Calculated properties

When indium and lutetium co-doped AlN, hexagonal BN-like polymorph with planarity enforced, 8.33% and 8.33% of cation sites respectively (fully relaxed, single Al40In4Lu4N48 SQS) is calculated with LDA (remark: not checked against measurements), the a lattice parameter is 3.358 Å and the c-axis lattice constant is 4.261 Å. We ran optB88-vdW//rev-vdW-DF2 on RhCl(PF3)2* → Rh(PF3)2* + Cl* on Rh(100) (remark: the same calculation in rev-vdW-DF2 missed its lab check; it probably has a faster way to split) and found that its Ea,app (from the gas-phase reactant) is -3.78 eV. We ran r2SCAN on HSE06 geometries on the complex formed by substitutional Ga on the Al site and a N-site vacancy in AlN (charge 0, spin 1/2, about C1 symmetry, nucleus: Ga with 3 N at 1.97 to 2.00 Å, part of the defect and with the most spin) and found that its integrated spin magnetization in the atom's Voronoi volume is 0.267 electrons. When the gas-phase dissociative electron attachment e⁻ + GeMe3(NCO) → GeMe3 + NCO⁻ is calculated with CCSD(T)//ωB97X-D3(BJ) (remark: not checked against measurements), the thermochemical onset at 0 K is 1.04 eV. We ran PBEsol on polar orthorhombic (Pca21) HfO2 with Sc on 6.25% of the cation sites and compensating vacancies on 1.56% of the O sites ((111)-oriented film at +2% epitaxial strain, biaxial, one Hf30Sc2O63 special quasirandom structure, uniform switching in which polar layers become spacers and vice versa) (remark: not checked against measurements; another path to the same state is lower) and found that its ΔEsw (switching barrier) is 72.4 meV per formula unit. When substitutional Ag on the Al site in Al8SbAs7 (F-43m) (ordered alloy, 16e Wyckoff site, 4-fold As coordination, average bond length 2.48 Å, chemical potentials of the pure elements) is calculated with HSE06 (remark: not checked against measurements), the defect formation energy at mid-gap is 2.66 eV, the energetically most favorable charge state, Fermi level halfway between VBM and CBM is -1 e, the formation energy in the 0 charge state with the Fermi level at the valence band maximum is 3.12 eV, the formation energy in the -1 charge state with the Fermi level at the valence band maximum is 3.49 eV and the formation energy in the -2 charge state with the Fermi level at the valence band maximum is 4.42 eV. When the complex formed by substitutional Al on the Zr site and substitutional La on the Hf site in HfZrO4 (Pc) (polar orthorhombic phase, Hf and Zr in alternate (001) planes, charge -1, spin 1/2, about C1 symmetry, nucleus: O with 1 Al at 1.88 Å, 1 Hf at 2.11 Å, 1 O at 2.11 Å and 1 La at 2.49 Å, with the most spin) is calculated with DD-PBE0 on HSE06 geometries (remark: this charge is never the stable one), the ¹⁷O hyperfine coupling (Axx + Ayy + Azz)/3 is -54.6 MHz, the axial component of the ¹⁷O hyperfine tensor, (A∥ − A_iso)/2 is -77.9 MHz, the e²qQ/h for ¹⁷O is -7.50 MHz and the integrated spin magnetization in the atom's Voronoi volume is 0.484 electrons. We ran binary-encounter-Bethe (BEB) theory on Hartree-Fock orbitals with an ωB97M-V threshold on gaseous SbH(tBu)2 (name: bis(tert-butyl)hydridoantimony) (remark: not checked against measurements) and found that its electron energy at the peak of the ionisation cross section is 70 eV. When the complex formed by substitutional Ca on the Ga site and substitutional P on the N site in GaN (charge 0, spin 1/2, about C3v symmetry, nucleus: P with 3 Ga at 2.23 Å and 1 Ca at 2.61 Å, part of the defect and with the most spin) is calculated with r2SCAN on HSE06 geometries (remark: the isotropic part lacks core polarization), the isotropic hfcc a(³¹P) is 177 MHz and the ³¹P anisotropic hyperfine coupling constant b (A∥ = a + 2b) is 226 MHz. When a Si atom (bonded to 2 C and 2 Cl) of intact adsorbed SiMe2Cl2 on Ir(111) with a quarter monolayer of O adsorbed at fcc hollows in a (2×2) pattern (adsorbed at a surface density of 0.98 × 10¹⁴ per cm²) is calculated with r2SCAN+rVV10 (remark: at best metastable, as a reacted form is lower), the d_Si-C is 1.84 Å, the d_min(Si–Cl) is 2.06 Å, the largest bonded Si–Cl distance is 2.14 Å and the height above the topmost non-hydrogen atom of the adsorbate-free surface is 2.8 Å. When substitutional Sb on the In site in c-In2O3 (indium site of S6 point symmetry, defect with charge +2 e) is calculated with HSE06 (partly with r2SCAN force constants) + T-matrix (remark: not checked against measurements; the defect's scattering is probably a little low; a charged defect's resonance can depend on the cell's size), the lowest frequency of resonant phonon scattering, identified from phase shifts, sharp or broad is 3.8 THz. We ran r2SCAN on r2SCAN+rVV10 geometries on a B atom (in B2H6; bonded to 4 H, and to La of the surface) of reacted B2H6 (rearranged) on unfunctionalized (0001) face of hexagonal La2O3 (adsorbed at a surface density of 0.83 × 10¹⁴ per cm²) (remark: other products may be lower; a little less sure, as it converged slowly) and found that its final-state Bader charge of B, including the core-hole charge is -0.05 e and its increase in the adsorbate's Bader electron population with the core hole (an overestimate of the charge transfer) is 0.18. We ran transition-state theory with Eckart tunneling on ωB97M-V//ωB97X-D3(BJ) on the gas-phase protolysis Ru(CH3)Cp(CO)2 + CH3OH → Ru(CH3O)(CH3)(CO)2 + CpH (remark: this method missed its lab check on rates) and found that its log10 P_rxn (per collision, T = 100 °C, high-pressure limit) is -25.1, its log10 P_rxn (per collision, T = 200 °C, high-pressure limit) is -20.7, its log10 P_rxn (per collision, T = 300 °C, high-pressure limit) is -17.9 and its log10 P_rxn (per collision, T = 400 °C, high-pressure limit) is -16.0. When the band of the Si-O stretch of OH bonded to Si (the higher in wavenumber of 2 such; one mode per cell) at the reacting site after the step O-Hf(C5H5)2Cl* + H2O → O-Hf(C5H5)2(OH)* + HCl (earlier: HfCp2Cl2 binds at O-H and loses Cl as HCl) on (101)-oriented alpha-cristobalite SiO2 with 4.9 Q3 Si-OH surface sites per nm² (lateral cell size 1.6 nm²) is calculated with r2SCAN+rVV10 (remark: the product may have lower forms), the mean bond distance of the stretching bonds is 1.601 Å, the Cartesian harmonic force constant k coupling the two atoms along their bond is 30.2 eV/Å² and the weight of the assigned motion in the band is 71 %. We ran HSE06 on the complex formed by substitutional F on the O site and substitutional N on the O site in MgO (charge +1, spin 1/2, about C2 symmetry, nucleus: F with 6 Mg at 2.17 to 2.25 Å, part of the defect, 2.98 Å from the atom with the most spin) and found that its integrated spin magnetization in the atom's Voronoi volume is -0.002 electrons and its p-projected spin magnetization within the atom's PAW sphere is -0.001 electrons. We ran DD-PBE0 on HSE06 geometries on the complex formed by substitutional C on the O site and substitutional Y on the Zr site in monoclinic ZrO2 (charge +2, spin 1/2, on the O site with 3 Zr at a mean 2.09 Å, about C1 symmetry, nucleus: Zr with 7 O at 2.10 to 2.23 Å, 2.93 Å from the atom with the most spin) (remark: the isotropic part is numerically unsure by about 3 MHz; the isotropic part lacks core polarization) and found that its isotropic hyperfine parameter a for zirconium-91 is -10.2 MHz. When SiHMe3 adsorbed on bare In0.5Ga0.5As(110) (molecular adsorption, coverage 0.69 nm⁻²) is calculated with r2SCAN+rVV10 (remark: the alloy is an ordered stand-in), the Q_Bader(adsorbate), net is 0.03 e and the ΔE_vac on adsorption is -0.52 eV. We ran LDA on r2SCAN+rVV10 geometries on (0001)-oriented wurtzite AlN between shorted (111)-oriented chromium electrodes (8-cation-layer monodomain film, abrupt interfaces, body-centered cubic chromium strained to match) (remark: the same calculation in r2SCAN+rVV10 missed its lab check; an electrode reconstructed; includes any change in the interface's bonding) and found that its change in electron Schottky barrier height on polarization reversal (P away from minus toward the electrode) is -0.37 eV. When RuSi (Pm-3m) (in compression along [110], other stresses relaxed) is calculated with r2SCAN (remark: run without spin, though a magnetic state lies lower at the highest stress; past the first instability in r2SCAN), the (V − V0)/V0 at 10% strain in compression is -2.1 %, the (V − V0)/V0 at 12% strain in compression is -1.9 %, the (V − V0)/V0 at 12.9% strain in compression is -1.6 %, the (V − V0)/V0 at 14% strain in compression is -1.3 % and the (V − V0)/V0 at 16% strain in compression is -0.2 %. We ran PBEsol on Be (P63/mmc) (tensile axis ∥ [2-1-10], all other σij = 0) and found that its true stress σ at a tensile strain of 1% is 2.99 GPa, its true stress σ at a tensile strain of 2.5% is 6.97 GPa, its true stress σ at a tensile strain of 5% is 12.5 GPa, its true stress σ at a tensile strain of 7.5% is 16.6 GPa, its true stress σ at a tensile strain of 10% is 19.6 GPa and its true stress σ at a tensile strain of 12.5% is 21.1 GPa. When Se on Si's site next to interstitial Cl in diamond cubic Si (Fd-3m) (charge 0, spin 1/2, about Cs symmetry, nucleus: Si with 4 Si at 2.35 to 2.37 Å, 5.82 Å from the atom with the most spin, mean of 2 alike) is calculated with HSE06 (remark: probably depends on the cell's size; sensitive to the k-mesh; the isotropic part lacks core polarization), the ²⁹Si Fermi contact term is -20.7 MHz and the b(²⁹Si) (A∥ = a + 2b) is -0.36 MHz. When the band of the antisymmetric N-H stretch of NH2 bonded to Mo and N (one mode per cell) at the reacting site after the step N2H4 → NHNH2* + H* (N2H4 dissociates at a bond to H) on (2×1)-O on Mo(110), 0.5 ML, threefold hollow adsorption (lateral cell size 1.1 nm²) is calculated with r2SCAN+rVV10 (remark: not checked against measurements; the product may have lower forms), the IR intensity per cell with the field normal to the surface is 0.3 km/mol. When Ti diffusing by the vacancy mechanism in Ta2AlC (P63/mmc) (starting from Ti_Al + V_Al, lowest-energy pair with Ti moved to the Ta site) is calculated with optB86b-vdW on r2SCAN geometries (remark: the same calculation in r2SCAN missed its lab check), the activation energy of diffusion at a fixed vacancy concentration is 1.17 eV. We ran HISS on interstitial Cl in non-crystalline In-Ga oxide of metal ratio In:Ga = 1:2 (at a site where it rests at charge -1 as a chloride ion, with Cl bonded to Ga at 2.18 Å, Fermi level at the conduction band minimum, against ½Cl2) (remark: a learned potential made the glass; not checked against measurements; one site in one model; includes a lasting rearrangement of the glass) and found that its ΔEf (charge -1) is -1.29 eV.